Computed values

[r2SCAN] ScCr2Ga4 [I4/mmm]: a = 6.382 Å, length of lattice vector c = 5.035 Å, ρ = 6.927 g cm⁻³, nearest-neighbor distance averaged over all atoms = 2.552 Å, shortest interatomic distance d_min = 2.518 Å
[r2SCAN] Au5Ag5Al2 [C2/m], Hg_Al, 1 out of 6: a = 14.22 Å, cell length b = 4.715 Å, length of lattice vector c = 7.758 Å, average distance from the dopant site to its 10 nearest neighbors = 2.932 Å, atomic volume change ΔΩ/Ω_0 = 1.251 %
[r2SCAN] ZnMn2Te4 [I41/amd], Ga_Zn, 1 out of 4: a = 8.149 Å, length of lattice vector c = 11.65 Å, average distance from the dopant site to its 4 nearest neighbors = 2.652 Å, atomic volume change ΔΩ/Ω_0 = 0.870 %
[r2SCAN] Ta4AuC3 [P63/mmc], B_C (site 2 of 2), doped with 5.56% boron: a = 3.139 Å, length of lattice vector c = 24.32 Å, average distance from the dopant site to its 6 nearest neighbors = 2.214 Å, atomic volume change ΔΩ/Ω_0 = 0.329 %